DFT results

[r2SCAN meta-GGA] orthorhombic Y2RuPdAl4 (Amm2, no. 38): Al 3p electron count per atom (filled states) = 2.2, mean energy of the filled aluminum 3p states measured from the Fermi level = -2.80 eV
[r2SCAN+SOC] triclinic C7H11NO4S (P-1, no. 2): VB spin splitting = 0.00 meV, valence-band spin-splitting constant = 0.00 eV Å, magnitude of the conduction-band spin splitting = 0.00 meV, linear spin-splitting coefficient of the conduction band = 0.00 eV Å
[r2SCAN+U] orthorhombic Ac2PuO6 (Pnnm, no. 58): average net Bader charge per Ac atom = 2.32 e, average net Bader charge per Pu atom = 2.65 e, average net Bader charge per O atom = -1.22 e
[r2SCAN+U] monoclinic Tl2CoF4 (C2/m, no. 12) (remark: elastically unstable): elastic tensor component C11 = 81.4 GPa, elastic tensor component C12 = 37.9 GPa, elastic tensor component C13 = 28.5 GPa, elastic tensor component C22 = 82.7 GPa, elastic tensor component C23 = 28.6 GPa, elastic tensor component C33 = 57.2 GPa
[HSE06 hybrid DFT] orthorhombic KLuBeS3 (Cmcm, no. 63): theoretical VBM–CBM gap = 3.59 eV
[r2SCAN meta-GGA] tetragonal La2Rh2Pd4B (P4/mmm, no. 123): average Bader volume of La = 18.3 Å^3, average Bader volume of Rh = 17.6 Å^3, average Bader volume of Pd = 18.3 Å^3, average Bader volume of B = 7.2 Å^3
[r2SCAN shifted to the HSE06 gap] tetragonal Ba2CaO2F2 (I4/mmm, no. 139): absorption threshold for vertical transitions at α = 1 μm⁻¹ = 5.47 eV, theoretical energy difference ΔE (absorption onset minus band gap) = 1.19 eV, absorption threshold for vertical transitions at α = 10 μm⁻¹ = 6.10 eV, linear absorption coefficient (direct transitions, 589 nm) = 0.00 per μm, ideal PCE at 0.5 μm absorber thickness (direct transitions only) = 0.0 %
[r2SCAN meta-GGA] orthorhombic PtZn2 (Cmcm, no. 63): ε″ (interband, 3 eV) = 12, ε″ (interband, 5 eV) = 7.8